Relaxed structures from a DFT study of these cases:
- solid V(C8H7F3NO2)3 (C8H7F3NO2 has SMILES Cc1nc(C=C([O-])C(F)(F)F)oc1C); molecular crystal
- gaseous V(C8H7F3NO2)3 (C8H7F3NO2 has SMILES Cc1nc(C=C([O-])C(F)(F)F)oc1C)

They can include metastable forms, forms that only their symmetry keeps from distorting, and reference structures, such as a clean host or a free molecule. Many lattices were held, and may come from another functional.

The crystal (V(C8H7F3NO2)3, net moment 8 μB), relaxed in rev-vdW-DF2 with the lattice free:
{"group": "P2_1/c", "cell": {"a": 7.915, "b": 17.121, "c": 20.071, "beta": 99.41}, "sites": [["C", "4e", 0.0136, 0.1745, 0.5139], ["C", "4e", 0.0192, 0.1128, 0.8339], ["C", "4e", 0.0197, 0.139, 0.4505], ["C", "4e", 0.0399, 0.1154, 0.3449], ["C", "4e", 0.0523, 0.5563, 0.1331], ["C", "4e", 0.0544, 0.2138, 0.0948], ["C", "4e", 0.0635, 0.2492, 0.0261], ["C", "4e", 0.078, 0.1297, 0.2757], ["C", "4e", 0.1145, 0.0492, 0.8585], ["C", "4e", 0.14, 0.0134, 0.6655], ["C", "4e", 0.155, 0.6027, 0.7097], ["C", "4e", 0.286, 0.0592, 0.8918], ["C", "4e", 0.3011, 0.0301, 0.0641], ["C", "4e", 0.3272, 0.661, 0.5358], ["C", "4e", 0.3451, 0.1796, 0.7441], ["C", "4e", 0.3932, 0.6883, 0.3067], ["C", "4e", 0.4237, 0.2491, 0.2783], ["C", "4e", 0.4455, 0.5256, 0.5737], ["C", "4e", 0.4544, 0.612, 0.9555], ["C", "4e", 0.4614, 0.604, 0.5644], ["C", "4e", 0.4688, 0.6202, 0.0808], ["C", "4e", 0.4699, 0.6965, 0.2447], ["C", "4e", 0.4855, 0.1507, 0.4769], ["C", "4e", 0.4945, 0.1617, 0.3576], ["F", "4e", 0.0248, 0.7394, 0.8648], ["F", "4e", 0.0299, 0.6434, 0.4098], ["F", "4e", 0.1536, 0.6287, 0.7741], ["F", "4e", 0.2098, 0.5269, 0.7148], ["F", "4e", 0.2156, 0.1987, 0.1295], ["F", "4e", 0.2777, 0.6449, 0.6852], ["F", "4e", 0.3529, 0.5484, 0.9595], ["F", "4e", 0.3626, 0.663, 0.911], ["F", "4e", 0.4101, 0.0878, 0.5743], ["H", "4e", 0.0116, 0.5964, 0.2613], ["H", "4e", 0.0425, 0.6413, 0.949], ["H", "4e", 0.0632, 0.1921, 0.2632], ["H", "4e", 0.0662, 0.51, 0.3492], ["H", "4e", 0.0867, 0.0678, 0.6414], ["H", "4e", 0.1249, 0.0153, 0.7189], ["H", "4e", 0.1851, 0.0014, 0.0373], ["H", "4e", 0.2005, 0.6331, 0.5286], ["H", "4e", 0.2044, 0.1833, 0.7348], ["H", "4e", 0.2088, 0.112, 0.2701], ["H", "4e", 0.2555, 0.7025, 0.2969], ["H", "4e", 0.2733, 0.0509, 0.1131], ["H", "4e", 0.278, 0.0123, 0.663], ["H", "4e", 0.3238, 0.7112, 0.5698], ["H", "4e", 0.3273, 0.0819, 0.035], ["H", "4e", 0.351, 0.6837, 0.4868], ["H", "4e", 0.3815, 0.1274, 0.7754], ["H", "4e", 0.3896, 0.1713, 0.6955], ["H", "4e", 0.3901, 0.5679, 0.0787], ["H", "4e", 0.407, 0.6281, 0.3263], ["H", "4e", 0.4557, 0.7279, 0.3461], ["N", "4e", 0.089, 0.1666, 0.3991], ["N", "4e", 0.367, 0.1245, 0.9139], ["N", "4e", 0.3988, 0.2255, 0.343], ["O", "4e", 0.0643, 0.5704, 0.0658], ["O", "4e", 0.0656, 0.1859, 0.8405], ["O", "4e", 0.1235, 0.2012, 0.9853], ["O", "4e", 0.3939, 0.5034, 0.3989], ["O", "4e", 0.3982, 0.2147, 0.4811], ["O", "4e", 0.425, 0.6406, 0.1947], ["V", "4e", 0.24, 0.2333, 0.9095]]}

A free molecule (24 C, 9 F, 21 H, 3 N, 6 O and 1 V atoms, net moment 2 μB), relaxed in rev-vdW-DF2:
64
pbc="F F F"
H -3.126 -3.012 -1.771
H 2.688 1.749 2.615
H -1.499 4.264 -1.678
H -3.814 -4.014 3.199
H -4.974 -2.676 3.035
H -3.603 -2.529 4.162
H 4.198 -3.145 2.565
H 5.043 -2.586 1.104
H 3.832 -3.888 0.985
H 2.87 3.776 -4.262
H 4.024 2.757 -3.361
H 3.558 4.355 -2.728
H -1.708 0.446 3.135
H -0.372 -0.716 3.2
H -1.838 -1.003 4.172
H 0.193 -3.217 0.03
H 1.801 -3.971 -0.118
H 1.235 -2.798 -1.338
H 2.26 -0.484 -2.118
H 3.283 0.318 -0.899
H 3.61 0.563 -2.629
F -1.356 -1.066 -4.416
F -2.297 -3.012 -4.02
F -0.113 -2.79 -3.871
F 1.519 3.741 3.263
F -0.613 3.226 3.442
F 0.121 4.257 1.647
F -4.09 2.729 0.463
F -4.538 2.138 -1.601
F -3.83 4.174 -1.173
O -3.313 -2.739 0.818
O 3.158 -0.705 1.845
O 0.924 3.573 -2.342
O -0.462 -0.973 -1.764
O -0.368 1.489 1.273
O -2.1 1.113 -0.706
C -2.395 -2.32 -1.359
C 1.887 1.319 2.019
C -1.263 3.233 -1.427
C -2.446 -2.04 0.032
C 2.066 0.025 1.477
C 0.056 2.777 -1.654
C -3.072 -2.32 2.119
C 3.003 -1.952 1.249
C 2.078 2.822 -2.517
C -2.078 -1.387 2.085
C 1.84 -1.943 0.541
C 1.889 1.61 -1.926
C -1.411 -1.788 -2.146
C 0.674 1.953 1.895
C -2.243 2.372 -0.997
N -1.696 -1.211 0.75
N 1.261 -0.669 0.67
N 0.609 1.6 -1.355
C -3.909 -2.917 3.182
C 4.074 -2.943 1.489
C 3.189 3.461 -3.255
C -1.47 -0.625 3.209
C 1.238 -3.039 -0.265
C 2.809 0.441 -1.887
C -1.308 -2.166 -3.613
C 0.433 3.295 2.566
C -3.673 2.862 -0.832
V -0.445 0.205 -0.209

A free molecule (24 C, 9 F, 21 H, 3 N, 6 O and 1 V atoms, net moment 2 μB), relaxed in rev-vdW-DF2:
64
pbc="F F F"
H -0.187 -4.699 0.106
H -0.032 3.915 1.289
H -2.099 1.162 -4.177
H -2.79 -3.724 4.394
H -4.145 -3.689 3.244
H -3.759 -2.24 4.205
H 3.249 1.689 4.541
H 4.359 2.002 3.189
H 4.079 0.331 3.736
H 2.677 2.631 -5.155
H 3.539 3.035 -3.646
H 2.184 4.048 -4.2
H -1.608 0.609 2.814
H -3.078 -0.118 3.514
H -3.075 0.474 1.828
H 3.117 -1.484 2.669
H 2.799 -1.584 0.916
H 1.511 -1.967 2.068
H 2.976 0.25 -0.972
H 2.802 1.918 -0.371
H 3.804 1.593 -1.802
F 1.687 -3.424 -2.854
F 1.579 -5.107 -1.444
F 3.052 -3.503 -1.137
F -3.567 3.106 0.439
F -2.502 3.515 -1.438
F -2.084 4.726 0.348
F -3.519 -2.141 -3.318
F -4.068 -0.165 -4.111
F -4.471 -0.659 -2.009
O -1.757 -3.57 1.853
O 1.76 2.31 2.312
O 0.35 1.993 -3.866
O 0.946 -1.673 -0.797
O -1.552 1.239 -0.031
O -1.7 -0.916 -1.576
C -0.142 -3.613 0.082
C -0.156 2.877 0.988
C -1.607 0.73 -3.309
C -1.005 -2.887 0.945
C 0.803 1.93 1.416
C -0.306 1.181 -2.987
C -2.412 -2.606 2.607
C 2.477 1.158 2.615
C 1.626 2.165 -3.35
C -2.043 -1.38 2.139
C 1.946 0.126 1.903
C 1.708 1.472 -2.18
C 0.774 -2.966 -0.701
C -1.276 2.462 0.309
C -2.195 -0.291 -2.604
N -1.156 -1.574 1.073
N 0.895 0.631 1.119
N 0.464 0.87 -1.943
C -3.322 -3.091 3.667
C 3.598 1.303 3.57
C 2.554 3.013 -4.128
C -2.477 -0.034 2.599
C 2.368 -1.3 1.887
C 2.882 1.302 -1.281
C 1.764 -3.759 -1.535
C -2.355 3.459 -0.081
C -3.563 -0.81 -3.018
V -0.321 -0.253 -0.361
